Computed values

DFT (PBEsol) predicts that the band of the antisymmetric C-H stretch of CH3 bonded to O (2 modes per cell) at the reacting site after the step O-HfCl3* + MeOH → O-HfCl2(OMe)* + HCl (earlier: HfCl4 binds at O-H and loses Cl as HCl) on α-cristobalite SiO2(101) with 4.9 single silanols per nm² (1.6 nm² cell) (remark: not checked against measurements; the product may have lower forms; rough, from few k-points) has an in-plane infrared intensity Ix + Iy per cell of 16 km/mol.